Calculated properties

- La2Fe2In (space group Immm): r²SCAN principal EFG component Vzz at the La site 7.30 ×10²¹ V/m², La quadrupolar asymmetry parameter ηQ 0.45, magnitude of the La quadrupole coupling constant 36.4 MHz, highest NQR transition frequency for La 7.63 MHz, principal EFG component Vzz at the Fe site -3.62 ×10²¹ V/m², Fe quadrupolar asymmetry parameter ηQ 0.61
- Mn5CrO12 (space group C2/m): r²SCAN+U+rVV10 principal EFG component Vzz at the Cr site 11.5 ×10²¹ V/m², Cr quadrupolar asymmetry parameter ηQ 0.00, magnitude of the Cr quadrupole coupling constant 41.7 MHz, highest NQR transition frequency for Cr 20.8 MHz
- LaHfRh2 (space group Cmcm): r²SCAN principal EFG component Vzz at the La site 11.6 ×10²¹ V/m², La quadrupolar asymmetry parameter ηQ 0.15, magnitude of the La quadrupole coupling constant 57.6 MHz, highest NQR transition frequency for La 12.3 MHz, principal EFG component Vzz at the Hf site -10.8 ×10²¹ V/m², Hf quadrupolar asymmetry parameter ηQ 0.91
- chalcopyrite In0.5Al0.5As: r²SCAN+rVV10 principal EFG component Vzz at the In site 1.59 ×10²¹ V/m², In quadrupolar asymmetry parameter ηQ 0.00, magnitude of the In quadrupole coupling constant 29.7 MHz, highest NQR transition frequency for In 4.94 MHz, principal EFG component Vzz at the Al site -0.28 ×10²¹ V/m², Al quadrupolar asymmetry parameter ηQ 0.00